| Crystal | Space group | Case | Functional | Remark | Energy of the first plasmon for the polarisation of highest conductivity or averaged over polarisations [eV] |
|---|---|---|---|---|---|
| BaPdSb3 | Pm-3m, cubic | wavelength: 532, thickness: 10 | PBEsol, for the best-conducting or the mean polarisation | - | 8.92 |
| Mg2PdHg | Fm-3m, cubic | - | r2SCAN, for the best-conducting or the mean polarisation | - | 8.02 |
| SrCa3Pd | Pm-3m, cubic | wavelength: 633, thickness: 10 | PBEsol, for the best-conducting or the mean polarisation | - | 7.14 |
| LiTlGe | F-43m, cubic | - | r2SCAN, for the best-conducting or the mean polarisation | above a zero of ε1 at 0.48 eV that is too damped to count | 11.88 |